Simulation summary

r2SCAN run on C49 hafnium disilicide, Bi as a dilute alloying solute finished: heat of solution of Bi = 2.33 eV, heat of solution of Bi at saturation = 2.33 eV, change of volume by one atom of Bi = 14.3 Å³
r2SCAN run on B20 NiSi (P213), dilute Bi solute finished: heat of solution of Bi = 3.63 eV, heat of solution of Bi at saturation = 3.63 eV, change of volume by one atom of Bi = 17.8 Å³
r2SCAN run on Ti3AlC4 (Pm-3m, cubic), Bi as a dilute alloying solute finished: heat of solution of Bi = 4.22 eV, heat of solution of Bi at saturation = 4.22 eV, change of volume by one atom of Bi = 10.8 Å³
r2SCAN run on tricobalt nitride (P6_322, hexagonal), Bi as a dilute alloying solute finished: heat of solution of Bi = 3.93 eV, heat of solution of Bi at saturation = 3.93 eV, change of volume by one atom of Bi = 14.6 Å³
r2SCAN run on V3GaC (Cmcm), dilute Bi solute finished: heat of solution of Bi = 1.59 eV, heat of solution of Bi at saturation = 1.59 eV, change of volume by one atom of Bi = 9.5 Å³